DFT results

| compound | space group | functional | ΔHf [eV per atom] |
|---|---|---|---|
| AuTiO₃ | Cmmm, #65 | HSE | -1.78 |
| NaHg4SbTe3 | I-4c2 | r2SCAN+rVV10 | -0.25 |